First-principles data

compound; space group; system; functional; remark; result
Y/W co-substituted Pca2₁ Hf0.5Zr0.5O2 (Y on 12.5% of cation sites, W on 6.25% of cation sites); -; stress-free, one quasi-random Hf13Zr13Y4W2O64 cell; DFT-r2SCAN; not checked against measurements; "a lattice parameter 5.305 Å; b 5.084 Å; c 5.109 Å"
aluminum nitride (AlN); -; Ge_N defect, charge +1, spin 1, about Cs symmetry, nucleus: Ge with 4 Al at 2.28 to 2.42 Å, part of the defect and with the most spin; DD-PBE0 on HSE06 geometries; -; "CQ(⁷³Ge) 140 MHz; spin density integrated over the atom's Voronoi cell 0.928 electrons"
2H-phase WSe2 (P63/mmc) with 6.25% substitution of As for Se (dopant density 2.0×10²¹ cm⁻³); -; bulk layered crystal, periodic array of neutral dopants, at the undoped r2SCAN+rVV10 lattice, no spin-orbit coupling; LAK on r2SCAN+rVV10 geometries; not checked against measurements; "energy of the conduction valley at 0.25 of the way from K to H relative to the band edge (undoped host) 0.263 eV; change on doping in the energy of the conduction valley at 0.25 of the way from K to H relative to the band edge -0.011 eV; depth of the valence valley at K below the valence band edge (undoped host) 0.223 eV; change on doping in the depth of the valence valley at K below the valence band edge 0.113 eV"
fluorosilicate glass (SiOF) with 7% F (modelled as Si36F8O68); -; one NH3 molecule, at one cell's lowest site, centred 2.16 Å from the nearest atom of the undisturbed glass, closest contact H to F 2.01 Å, at rest; r2SCAN+rVV10; the glass is a bond-switching model; "harmonic wavenumber ν̃ of the highest-frequency guest mode in a rigid glass matrix 3550 cm⁻¹; 2nd highest harmonic frequency of the guest (host atoms fixed) 3520 cm⁻¹; guest harm. vib. freq. (3rd highest, glass fixed) 3420 cm⁻¹; 4th highest harmonic frequency of the guest (host atoms fixed) 1640 cm⁻¹; 5th highest harmonic frequency of the guest (host atoms fixed) 1630 cm⁻¹; 6th highest harmonic frequency of the guest (host atoms fixed) 1290 cm⁻¹"
indium(III) phosphide (InP); -; Pt_In defect; DD-RSH-CAM; -; highest stable defect charge state 1 e
the (10-11)[1-210] symmetric tilt grain boundary in hcp Zr; -; -; DFT-r2SCAN; not checked against measurements; Griffith work of fracture of the perfect crystal on the boundary planes 3.40 J m⁻²
cubic copper (Cu); Fm-3m; free-standing (111) slab, 0.62 nm thick,, 3 atomic layers, with 9 H atoms/nm² adsorbed in an ordered layer on the top face; DFT-r2SCAN; not checked against measurements; energy of adsorption per hydrogen atom from 1/2 H2, negative when bound, neglecting zero-point vibrations -0.27 eV
adsorbed HCl on Ge(111):Cl with every surface Ge site bearing one Cl; -; coverage 0.80 per nm², intact; r2SCAN+rVV10; -; "closest-contact distance between adsorbate H and surface Cl atoms not bonded to each other 2.80 Å; largest Cl-H bond length change upon adsorption 0.004 Å"
the reaction NiCl* + H* → Ni* + HCl* on Al/Ni-terminated NiAl(110); -; -; r2SCAN+rVV10//rev-vdW-DF2; "the same calculation in rev-vdW-DF2 missed its lab check; only an estimate, as no saddle converged; the top lies below the separated reactants or products"; transition-state energy relative to the separately adsorbed reactants 1.75 eV
lone iron atom on a free-standing one-layer 1H-TaS2 membrane with one missing S atom in the top face; -; -; RPBE on rev-vdW-DF2 geometries; the same calculation in r2SCAN+rVV10 missed its lab check; "adsorption energy at the most stable site, relative to the isolated atom (positive = bound) 3.29 eV; saddle-point energy for passing through, measured from the free-atom limit -1.32 eV; energy at the most stable site relative to an adatom on the pristine sheet 0.26 eV; transition-state energy for passing through the sheet, relative to an adatom on the pristine sheet 2.23 eV"
α-quartz silicon dioxide; P3_221; C_Si–O_i, charge 0, C1 symmetry; DFT-r2SCAN; -; "interatomic distance d_C–O from the defect C, averaged over 4 adjacent O atoms 1.388 Å; interatomic distance r(O–C) for the 4th shortest bond at the defect 1.407 Å; net μ_spin 0 μB"
gas-phase oxidative addition of CH4 to W(CO)5 to form WH(CH3)(CO)5; -; -; r2SCAN-D4//ωB97X-D3(BJ); the same calculation in ωB97M-V missed its lab check on activation energies; enthalpic barrier at 298 K from infinitely separated reactants along the singlet reaction path 82.3 kJ/mol
pristine GaAs(110); -; recoil ejection of As from the surface, kick along the outward normal to the As atom, which has 3 As-Ga bonds to the surface and is outermost, 1.35 nm² cell at 0 K, one trajectory after a recoil of 7.916 eV; r2SCAN molecular dynamics; -; "sphere-integrated magnetic moment on the As after 152.2 fs 1.18 μB; sphere-integrated magnetic moment on the As after 206.05 fs 1.25 μB"
adlayer of MoCp on Mo(321); -; 1.67 nm² cell; r2SCAN+rVV10//rev-vdW-DF2; "not checked against measurements; at best metastable in rev-vdW-DF2"; average formation energy per adsorbed species at 3.0 per square nanometre, referred to solid molybdenum and the gases CH4 and H2 4.38 eV
bare W(110) surface; -; "reaction [C5H4N]* + Ru(EtCp)2 → EtCp* + [C5H4N]Ru(EtCp)* (Ru(EtCp)2 = bis(ethylcyclopentadienyl)ruthenium) at a full inhibitor layer of pyridine (bound by pyridine → C5H4N* + ½ H2; 4.7 per nm²), 1.48 nm² cell, gas at 10 Pa"; transition-state theory on optB88-vdW//r2SCAN+rVV10; "not checked against measurements; from a constrained structure, not a true saddle; the final products' energy is unknown; with estimated vibrations"; "log10(net TOF / s⁻¹) at 150 °C, without competing reactions -63.6; log10(net TOF / s⁻¹) at 250 °C, without competing reactions -51.8; log10(net TOF / s⁻¹) at 350 °C, without competing reactions -43.7"
cubic elemental silver (Ag); Fm-3m; freestanding nanowire (growth direction [110], diameter 1.51 nm), 30 atoms per repeat; DFT-r2SCAN; this method missed its lab check on elements' work functions; Φ 4.29 eV